alpha-Al2O3 (R-3c), Si on Al's site next to Si on Al's site, charge +1, spin 1/2, about C1 symmetry, nucleus: O with 1 Si at 1.73 Å and 3 Al at 1.89 to 2.07 Å, 1.73 Å from the atom with the most spin
functional: r2SCAN on HSE06 geometries
remark: this charge is never the stable one; in a test radical the isotropic part was over 25% off the all-electron value
isotropic ¹⁷O HFCC: -93.6 MHz
¹⁷O anisotropic hfi parameter (A∥ − a)/2: -7.85 MHz

indium gallium zinc oxide (P2/m), osmium at the gallium position ($\mathrm{Os_{Ga}}$), Ga and Zn ordered in rows, charge 0, spin 3/2, about Cs symmetry, nucleus: O with 2 Zn at 1.96 Å, 1 Ga at 2.00 Å and 1 Os at 2.22 Å, 2.22 Å from the atom with the most spin
functional: DD-PBE0 on HSE06 geometries
isotropic ¹⁷O HFCC: -39.0 MHz
¹⁷O anisotropic hfi parameter (A∥ − a)/2: -4.82 MHz
electric quadrupole interaction constant eQV_zz/h of O-17: -1.10 MHz
atomic spin population (Voronoi partitioning): 0.168 electrons

ferroelectric orthorhombic hafnium dioxide, tungsten at the hafnium position ($\mathrm{W_{Hf}}$), charge -1, spin 3/2, about C1 symmetry, nucleus: O with 2 Hf at 2.09 to 2.11 Å and 1 W at 2.13 Å, 2.13 Å from the atom with the most spin
functional: r2SCAN on HSE06 geometries
remark: the electron may be partly the host's own; in a test radical the isotropic part was over 25% off the all-electron value
isotropic ¹⁷O HFCC: -2.02 MHz
¹⁷O anisotropic hfi parameter (A∥ − a)/2: 1.38 MHz

MgO (Fm-3m), Ga on Mg's site next to a vacancy of Mg, charge 0, spin 1/2, about Cs symmetry, nucleus: O with 5 Mg at 2.00 to 2.06 Å, 3.05 Å from the atom with the most spin, mean of 2 alike
functional: HSE06 hybrid DFT
remark: HSE06, which gave the structure, may spread the hole too far
isotropic ¹⁷O HFCC: -3.54 MHz
¹⁷O anisotropic hfi parameter (A∥ − a)/2: -5.61 MHz
electric quadrupole interaction constant eQV_zz/h of O-17: 1.13 MHz
asymmetry parameter η: 0.41
atomic spin population (Voronoi partitioning): 0.032 electrons
PAW-sphere s spin population of the atom: 0.001 electrons

HfSiO4 (I41/amd), Ti on Hf's site next to a vacancy of O, charge -2, spin 1, about Cs symmetry, nucleus: O with 1 Si at 1.58 Å and 1 Hf at 1.99 Å, 2.89 Å from the atom with the most spin
functional: PBEsol on HSE06 geometries
isotropic ¹⁷O HFCC: -4.24 MHz
¹⁷O anisotropic hfi parameter (A∥ − a)/2: -0.84 MHz
electric quadrupole interaction constant eQV_zz/h of O-17: -3.28 MHz
atomic spin population (Voronoi partitioning): 0.014 electrons

sinoite (disilicon dinitride oxide), phosphorus-boron pair ($\mathrm{P_{Si}}$–$\mathrm{B_{Si}}$), charge +1, spin 1/2, about C1 symmetry, nucleus: O with 1 B at 1.43 Å and 1 Si at 1.62 Å, 2.47 Å from the atom with the most spin
functional: HSE06 hybrid DFT
remark: not fully relaxed
isotropic ¹⁷O HFCC: -9.28 MHz
¹⁷O anisotropic hfi parameter (A∥ − a)/2: -9.16 MHz
electric quadrupole interaction constant eQV_zz/h of O-17: -6.75 MHz
asymmetry parameter η: 0.28
atomic spin population (Voronoi partitioning): 0.050 electrons
PAW-sphere s spin population of the atom: 0.002 electrons

baddeleyite (zirconium oxide), silicon-germanium pair ($\mathrm{Si_{Zr}}$–$\mathrm{Ge_{Zr}}$), charge +1, spin 1/2, about C1 symmetry, nucleus: O with 3 Zr at 2.12 to 2.25 Å and 1 O at 2.14 Å, with the most spin
functional: PBEsol on HSE06 geometries
isotropic ¹⁷O HFCC: -53.1 MHz
¹⁷O anisotropic hfi parameter (A∥ − a)/2: -77.0 MHz
electric quadrupole interaction constant eQV_zz/h of O-17: -6.81 MHz
atomic spin population (Voronoi partitioning): 0.496 electrons

rutile (titania), magnesium-aluminum pair ($\mathrm{Mg_{Ti}}$–$\mathrm{Al_{Ti}}$), charge 0, spin 1/2, about C1 symmetry, nucleus: O with 1 Ti at 1.80 Å, 1 Al at 1.85 Å and 1 Mg at 2.04 Å, 2.5 Å from the atom with the most spin
functional: PBEsol on HSE06 geometries
remark: a lower, rearranged state exists
isotropic ¹⁷O HFCC: -0.20 MHz
¹⁷O anisotropic hfi parameter (A∥ − a)/2: -8.09 MHz
electric quadrupole interaction constant eQV_zz/h of O-17: 1.49 MHz
atomic spin population (Voronoi partitioning): 0.052 electrons

α-quartz silicon dioxide (P3$_2$21), zirconium-sulfur pair ($\mathrm{Zr_{Si}}$–$\mathrm{S_{O}}$), charge +1, spin 1/2, about C1 symmetry, nucleus: O with 1 Si at 1.61 Å and 1 Zr at 1.94 Å, 2.82 Å from the atom with the most spin
functional: r2SCAN on HSE06 geometries
remark: in a test radical the isotropic part was over 25% off the all-electron value
isotropic ¹⁷O HFCC: -17.7 MHz
¹⁷O anisotropic hfi parameter (A∥ − a)/2: -6.59 MHz

bixbyite yttrium(III) oxide, vacancy-hafnium pair ($\mathrm{V_{O}}$–$\mathrm{Hf_{Y}}$), charge 0, spin 1/2, on the Y site with 6 O at a mean 2.28 Å, about C1 symmetry, nucleus: O with 4 Y at 2.23 to 2.31 Å, 2.31 Å from the atom with the most spin
functional: r2SCAN on HSE06 geometries
remark: in a test radical the isotropic part was over 25% off the all-electron value
isotropic ¹⁷O HFCC: -14.2 MHz
¹⁷O anisotropic hfi parameter (A∥ − a)/2: -3.42 MHz

α-quartz germanium oxide, yttrium-fluorine pair ($\mathrm{Y_{Ge}}$–$\mathrm{F_{O}}$), charge -1, spin 1/2, about C1 symmetry, nucleus: O with 2 Ge at 1.73 to 1.78 Å, 1.78 Å from the atom with the most spin
functional: DD-PBE0 on HSE06 geometries
remark: this charge is never the stable one
isotropic ¹⁷O HFCC: -59.6 MHz
¹⁷O anisotropic hfi parameter (A∥ − a)/2: -8.26 MHz
electric quadrupole interaction constant eQV_zz/h of O-17: -7.62 MHz
atomic spin population (Voronoi partitioning): 0.051 electrons

monoclinic gallia, germanium-calcium pair ($\mathrm{Ge_{Ga}}$–$\mathrm{Ca_{Ga}}$), charge +1, spin 1/2, on the Ga site with 4 O at a mean 1.84 Å and the Ga site with 6 O at a mean 2.00 Å, about C1 symmetry, nucleus: O with 2 Ga at 1.91 to 2.07 Å and 1 Ca at 2.31 Å, with the most spin
functional: HSE06 hybrid DFT
isotropic ¹⁷O HFCC: -53.9 MHz
¹⁷O anisotropic hfi parameter (A∥ − a)/2: -127 MHz
electric quadrupole interaction constant eQV_zz/h of O-17: -14.3 MHz
asymmetry parameter η: 0.57
atomic spin population (Voronoi partitioning): 0.856 electrons
PAW-sphere s spin population of the atom: 0.013 electrons

A-type lanthanum(III) oxide, vacancy-zirconium pair ($\mathrm{V_{O}}$–$\mathrm{Zr_{La}}$), charge +2, spin 1/2, on the O site with 4 La at a mean 2.39 Å, about C3v symmetry, nucleus: O with 6 La at 2.59 to 2.82 Å, 2.59 Å from the atom with the most spin, mean of 3 alike
functional: PBEsol on HSE06 geometries
isotropic ¹⁷O HFCC: -6.17 MHz
¹⁷O anisotropic hfi parameter (A∥ − a)/2: -0.68 MHz
electric quadrupole interaction constant eQV_zz/h of O-17: 0.48 MHz
atomic spin population (Voronoi partitioning): 0.007 electrons

HfZrO4 (Pc), La on Zr's site next to Ti on Hf's site, polar orthorhombic phase, Hf and Zr in alternate (001) planes, charge 0, spin 1/2, about C1 symmetry, nucleus: O with 2 Zr at 2.05 to 2.18 Å and 1 Hf at 2.11 Å, 2.62 Å from the atom with the most spin
functional: r2SCAN on HSE06 geometries
remark: a lower, rearranged state exists; in a test radical the isotropic part was over 25% off the all-electron value
isotropic ¹⁷O HFCC: -9.65 MHz
¹⁷O anisotropic hfi parameter (A∥ − a)/2: -9.51 MHz

wurtzite zinc(II) oxide, vacancy-sulfur pair ($\mathrm{V_{Zn}}$–$\mathrm{S_{O}}$), charge +1, spin 1/2, about C1 symmetry, nucleus: O with 1 S at 1.63 Å and 2 Zn at 2.09 to 2.14 Å, 1.63 Å from the atom with the most spin
functional: r2SCAN on HSE06 geometries
remark: in a test radical the isotropic part was over 25% off the all-electron value
isotropic ¹⁷O HFCC: -14.7 MHz
¹⁷O anisotropic hfi parameter (A∥ − a)/2: -16.0 MHz

zircon-type ZrSiO$_4$, aluminum-aluminum pair ($\mathrm{Al_{Si}}$–$\mathrm{Al_{Si}}$), charge -1, spin 1/2, about Cs symmetry, nucleus: O with 1 Al at 1.73 Å and 2 Zr at 2.05 to 2.20 Å, 2.78 Å from the atom with the most spin, mean of 2 alike
functional: HSE06 hybrid DFT
remark: this charge is never the stable one
isotropic ¹⁷O HFCC: -4.33 MHz
¹⁷O anisotropic hfi parameter (A∥ − a)/2: -6.11 MHz
atomic spin population (Voronoi partitioning): 0.034 electrons
PAW-sphere s spin population of the atom: 0.001 electrons
atomic p spin population ρ$_p$ (PAW sphere): 0.031 electrons